Calculated properties

According to r2SCAN, an O atom (bonded to 1 In, 1 Ga and 2 Zn; 3.90 Å from the defect) at interstitial H (charge +1; as a hydroxyl; nearest metals Ga at 2.5 Å, Zn at 2.5 Å, Zn at 2.5 Å, Zn at 2.6 Å and Ga at 3.0 Å) in InGaZnO4 in the amorphous state (remark: not checked against measurements; a learned potential made the glass; without the cell's charged background, about 0.2 eV higher per unit of positive charge; with the core hole its sign may differ) has an initial-state O 1s binding-energy shift (relative to its element's mean in the defect-free film) of 0.19 eV and an initial-state O 1s binding-energy shift (relative to the same atom without the defect) of 0.24 eV.